Calculated properties

monoclinic ordered Sn₀.₅Ge₀.₂₅Si₀.₂₅O₂ (No. 12)
functional: B3PW91
theoretical smallest direct gap: 3.685 eV

orthorhombic As₂B₃Sb (No. 44), uniaxial ε_[010] = +3%, ε⊥ = 0
functional: DD-r2SCANH
theoretical smallest direct gap: 1.784 eV

rhombohedral HKSZn (No. 166)
functional: DFT-HSE06
theoretical smallest direct gap: 3.640 eV
hole mass (harmonic mean over directions): 0.849 m_e

monoclinic CdPbS₂Sn₄Te₄ (No. 8)
functional: r2SCAN0
theoretical smallest direct gap: 1.280 eV

Mg3STe2 (P-3m1), +2% biaxial strain in the (10-10) plane, other dimensions held
functional: DFT-r2SCAN
theoretical smallest direct gap: 1.711 eV

orthorhombic ordered In₀.₂Ga₀.₈As₀.₈Sb₀.₂ (No. 44)
functional: DFT-HSE06
theoretical smallest direct gap: 0.698 eV

orthorhombic Ag₂HgSe₄Si (No. 31)
functional: DFT-HSE06
theoretical smallest direct gap: 1.039 eV

monoclinic CdLi₂Se₂SnTe₂ (No. 5)
functional: B3PW91
theoretical smallest direct gap: 2.130 eV

CsRbS (R-3m)
functional: DFT-PBEsol
theoretical smallest direct gap: 2.277 eV

rhombohedral BLaN₂ (No. 166), under biaxial strain of -2.25% in the (101̄0) plane, other dimensions fixed
functional: M08-HX
theoretical smallest direct gap: 6.589 eV

Ga4AlP5 (Imm2), on the lattice of Ga4AlAs5
functional: r2SCAN+D3(BJ)
theoretical smallest direct gap: 1.732 eV

orthorhombic Cd₄PbSe₅ (No. 44), shear strain of +5.4% between the [100] and [010] directions
functional: PBEsol+D3(BJ)
theoretical smallest direct gap: 1.612 eV

rhombohedral ordered Cd₀.₂₅Mg₀.₇₅S₀.₇₅Se₀.₂₅ (No. 160)
functional: MVS
theoretical smallest direct gap: 3.332 eV

trigonal ordered Ga₀.₅Al₀.₅As₀.₅Sb₀.₅ (No. 156)
functional: HISS
theoretical smallest direct gap: 0.712 eV
hole mass (harmonic mean over directions): 0.196 m_e

tetragonal CaCs₂I₄ (No. 139), under biaxial strain of +0.8% in the (001) plane
functional: DFT-HSE06
theoretical smallest direct gap: 4.914 eV

orthorhombic ordered InTe₀.₅S₀.₅ (No. 31), ε_[001] = +1%, uniaxial
functional: DFT-HSE06
theoretical smallest direct gap: 1.933 eV